Simulation summary

SrCaO2 in R-3m, -2% biaxial strain in the (0001) plane / PBEsol / hole mass (harmonic mean over directions): 0.852 m_e / energy relative to the unstrained cell: 8.592 meV/atom / mean in-plane stress, positive in tension: -4.433 GPa
AsOF in P21, -1% (010) biaxial strain / AK13 / hole mass (harmonic mean over directions): 2.025 m_e
cotunnite hafnia, +3% (001) biaxial strain / r²SCAN (remark: doubtful) / hole mass (harmonic mean over directions): 0.975 m_e / energy relative to the unstrained cell: 22.37 meV/atom
BAl3P3As in P3m1 / r²SCAN / hole mass (harmonic mean over directions): 0.352 m_e / shear modulus (Hill average): 52.31 GPa / Young's modulus (Hill average): 132.2 GPa / elastic constant C11: 157.9 GPa / elastic constant C12: 58.12 GPa
Cd5ZnS3Se3 in P3m1 / AM05 / hole mass (harmonic mean over directions): 0.268 m_e
SbGa3Se4Te2 in Cm, ε_[100] = +0.8%, uniaxial / PBEsol (remark: doubtful) / hole mass (harmonic mean over directions): 0.578 m_e
Al2Te2S3 in C2/m, lattice parameters set to Ga2Te2S3 values / HSE06+D3 (remark: doubtful) / hole mass (harmonic mean over directions): 0.245 m_e
MgZn5S6 in C222, ε_[001] = -2%, uniaxial / PBEsol / hole mass (harmonic mean over directions): 0.435 m_e / median energy of the optical transitions: 6.206 eV / energy relative to the unstrained cell: 1.271 meV/atom / uniaxial stress, positive in tension: -0.959 GPa